Compound, Case, Theory, Remark, Thermochemical threshold at 0 K [eV]
gas-phase dissociative electron attachment e⁻ + InMeEt → InMe⁻ + C2H5, -, B2GP-PLYP-D3(BJ)//ωB97X-D3(BJ), not checked against measurements, 0.71
electron-attachment-induced cleavage of vapor-phase CoHCl into neutral CoCl and the atomic hydrogen anion, -, ωB97M-V//ωB97X-D3(BJ), not checked against measurements, 1.84
gas-phase dissociative electron attachment e⁻ + CuH(hfac) → CuH⁻ + hfac, hfac: hexafluoroacetylacetonato, B2GP-PLYP-D3(BJ)//ωB97X-D3(BJ), not checked against measurements, 2.03
the gas-phase dissociative ionization e⁻ + ScCl3(C2H4) → ScCl3⁺ + C2H4 + 2 e⁻, -, r²SCAN-D4//ωB97X-D3(BJ), not checked against measurements, 11.49
gas-phase electron-impact dissociative ionization IrClBr3 + e⁻ → Cl⁺ + IrBr3 + 2e⁻, -, CCSD(T)//ωB97X-D3(BJ), not checked against measurements; a ground state's spin is unsure, 15.10
gas-phase ion-pair formation e⁻ + GaMePh → GaPh⁺ + CH3⁻ + e⁻, -, r²SCAN-D4//ωB97X-D3(BJ), not checked against measurements, 9.03
gas-phase dissociative electron attachment e⁻ + n-C6H14 → nPr⁻ + nPr, parent molecule: hexane, CCSD(T)//ωB97X-D3(BJ), not checked against measurements, 3.77
gas-phase dissociative electron attachment e⁻ + Hf(OMe)4(CO) → Hf(OMe)3(CO)⁻ + OCH3, -, PBE0-D3(BJ)//ωB97X-D3(BJ), not checked against measurements, 3.27